Computed values

| compound | symmetry | theory | remark | heat of formation [eV/atom] |
|---|---|---|---|---|
| Mg2B | P-3m1 | RPA@r2SCAN | doubtful: it includes the strain energy of another functional's geometry | -0.07 |